Simulation summary

a-Ti0.50Si0.50/Si contact with Si-site S in the film (wide sample #4, site #1, neighbors 2 × Ti, 4 × Si)
functional: r2SCAN (our DFT code, on VASP's structure)
energy of segregation from the bulk: -3.04 eV
electron Schottky barrier shift ΔφBn: 0.088 eV

substitutional B on Si site 1 of plane 5, with 4 Si nearest neighbors, in sample 26 of an amorphous Ti0.50Si0.50 contact to Si
functional: r2SCAN (VASP, relaxed, k points: 4)
energy of segregation from the bulk: -0.61 eV
electron Schottky barrier shift ΔφBn: 0.841 eV
dopant-induced volume change: -11.9 Å^3

Al for Si in plane 3 (site 1, with 4 Si as neighbours) at a contact of amorphous Ti0.50Si0.50 on Si, sample 2
functional: r2SCAN (our DFT code, on VASP's structure)
energy of segregation from the bulk: -1.07 eV
electron Schottky barrier shift ΔφBn: 0.250 eV

substitutional Sb on Si site 4 of plane 3, with 4 Si nearest neighbors, in sample 15 of an amorphous Ti0.50Si0.50 contact to Si
functional: r2SCAN (VASP, relaxed)
energy of segregation from the bulk: -0.66 eV
electron Schottky barrier shift ΔφBn: -0.449 eV
dopant-induced volume change: 8.61 Å^3

substitutional Sn on Si site 1 of plane 2, with 4 Si nearest neighbors, in sample 4 of an amorphous Co0.50Si0.50 contact to Si
functional: HSE06+SOC
energy of segregation from the bulk: 0.01 eV
electron Schottky barrier shift ΔφBn: -0.01 eV

As for Si in plane 2 (site 3, with 1 Ti, 2 Ge and 2 Si as neighbours) at a contact of amorphous Ti0.62(Si,Ge)0.38 on Si0.5Ge0.5, sample 2
functional: r2SCAN (VASP, unrelaxed, k points: 2)
energy of segregation from the bulk: -0.55 eV
electron Schottky barrier shift ΔφBn: -0.230 eV

In for Ge in plane 3 (site 3, with 2 Ge and 2 Si as neighbours) at a contact of amorphous Ti0.50(Si,Ge)0.50 on Si0.5Ge0.5, sample 10
functional: HSE06+SOC
energy of segregation from the bulk: -0.67 eV
electron Schottky barrier shift ΔφBn: 0.296 eV

Sn for Si in plane 1 (site 2, with 1 Ti, 2 Ge and 2 Si as neighbours) at a contact of amorphous Ti0.33(Si,Ge)0.67 on Si0.5Ge0.5, sample 2
functional: HSE06+SOC
energy of segregation from the bulk: -0.11 eV
electron Schottky barrier shift ΔφBn: -0.045 eV

Sn for Si in plane 4 (site 1, with 4 Si as neighbours) at a contact of amorphous Ti0.50Si0.50 on Si, sample 14
functional: HSE06+SOC
energy of segregation from the bulk: 0.01 eV
electron Schottky barrier shift ΔφBn: 0.02 eV

a-Ti0.50Si0.50/Si contact with Si-site As in the film (wide sample #4, site #8, neighbors 4 × Ti, 5 × Si)
functional: HSE06+SOC
energy of segregation from the bulk: -0.93 eV
electron Schottky barrier shift ΔφBn: 0.022 eV

Sb for Si in plane 1 (site 3, with 4 Co and 2 Si as neighbours) at a contact of amorphous Co0.50Si0.50 on Si, sample 2
functional: r2SCAN (our DFT code, unrelaxed, k points: 2, spin: False, spin orbit: False)
energy of segregation from the bulk: -1.01 eV
electron Schottky barrier shift ΔφBn: -0.140 eV

B for Ge in the film (site 5, with 2 Ti, 2 Ge and 2 Si as neighbours) at a contact of amorphous Ti0.50(Si,Ge)0.50 on Si0.5Ge0.5, wide sample 9
functional: HSE06+SOC
energy of segregation from the bulk: -0.15 eV
electron Schottky barrier shift ΔφBn: -0.014 eV

interstitial P in the amorphous film of an a-Ti0.50(Si,Ge)0.50/Si0.5Ge0.5 contact (site 1, 1 Ti, 2 Ge and 4 Si neighbors, sample 14)
functional: r2SCAN (VASP, relaxed)
energy of segregation from the bulk: 1.02 eV
electron Schottky barrier shift ΔφBn: 0.019 eV
dopant-induced volume change: 11.6 Å^3

substitutional P on Si site 1 of plane 1, with 4 Si nearest neighbors, in sample 1 of an amorphous Pt0.50Si0.50 contact to Si
functional: HSE06+SOC
energy of segregation from the bulk: -0.92 eV
electron Schottky barrier shift ΔφBn: -0.339 eV

sample 7 of silicon contacted by amorphous Ti0.50Si0.50 with the Si atom at site 3 of plane 2 (adjacent to 1 Ti and 4 Si) replaced by Ga
functional: r2SCAN (our DFT code, on VASP's structure)
energy of segregation from the bulk: -1.12 eV
electron Schottky barrier shift ΔφBn: 0.190 eV

substitutional P on Si site 1 of plane 1, with 4 Si nearest neighbors, in sample 3 of an amorphous Ti0.33Si0.67 contact to Si
functional: r2SCAN (our DFT code, unrelaxed, cells: 4)
energy of segregation from the bulk: -0.56 eV
electron Schottky barrier shift ΔφBn: -0.406 eV